{"formula": "Zn0.67Mg0.33O, layered hexagonal, buckling suppressed by constraint, Sr dopant on 16.7% of cation sites", "case": "no applied stress, one SQS realization with cell contents Zn24Mg16Sr8O48", "xc": "HSE06 on r2SCAN+rVV10 geometries", "remark": "not checked against measurements", "energy difference from the wurtzite phase, E − E_wurtzite [meV per formula unit]": 79.9}
{"formula": "zincblende Al0.67Sc0.33N containing substitutional Hf (8.33 at.%, cation basis) and C (8.33 at.%, anion basis)", "case": "no applied stress, one SQS realization with cell contents Al28Sc16Hf4C4N44", "xc": "HSE06 on r2SCAN+rVV10 geometries", "remark": "not checked against measurements", "energy difference from the wurtzite phase, E − E_wurtzite [meV per formula unit]": 152.1}